First-principles data

Ga2Sc3InN6 (Cm) by LAK (remark: doubtful: it includes the strain energy of another functional's geometry) → formation enthalpy -1.02 eV/atom
Mg2Cd4SeTe5 (Cm, No. 8) by DFT-PBEsol → formation enthalpy -0.55 eV/atom
Pd4Se (P-421c, No. 114) by DFT-PBEsol → formation enthalpy -0.17 eV/atom
BN (Fmm2) by rev-vdW-DF2 → formation enthalpy -1.37 eV/atom; vs lab value: BN (hexagonal, P63/mmc): formation enthalpy -254.4 kJ/mol, or -1.318 eV/atom (298 K)
TeSe (C2, No. 5) by rSCAN (remark: doubtful: it includes the strain energy of another functional's geometry) → formation enthalpy -0.02 eV/atom
Pb2Ge2SSe2Te, sheet by DFT-PBE → formation enthalpy -0.24 eV/atom
CuGaI4 (C2/m, No. 12) by PBE+D3(BJ) → formation enthalpy -0.53 eV/atom
Zn2SnSiN4 (Pc, No. 7) by PW91 → formation enthalpy -0.35 eV/atom
Li4Mg2Ag8ZnCd (P2/m) by SevenNet-0 (machine-learned potential) → formation enthalpy -0.22 eV/atom
Sc2InN3 (P-3m1, No. 164) by MACE-MPA-0 (machine-learned potential) → formation enthalpy -1.19 eV/atom
Zr2N2ClBr (R3m, No. 160) by DFT (LDA) (remark: doubtful: it includes the strain energy of another functional's geometry) → formation enthalpy -2.11 eV/atom
Pb2SSe (P4/nmm, No. 129) by DFT-PBEsol → formation enthalpy -0.54 eV/atom